Calculated properties

## Ca2AsPS6 (space group R3)
rev-vdW-DF2 results
calculated lowest direct band-gap energy E_dir: 2.498 eV

## L10 IrTa
vdW-DF3-opt1 results
θD from elastic constants: 324.8 K

## CsCl-type InLa (space group Pm-3m)
r²SCAN results
remark: without LO-TO splitting
highest optical phonon frequency at Γ: 100 cm^-1

## trigonal Al2RhPt3Y2 (space group P3m1, No. 156)
N12-SX results
electronic DOS in a window of about ±0.2 eV centered on the Fermi energy: 0.388 states/eV per atom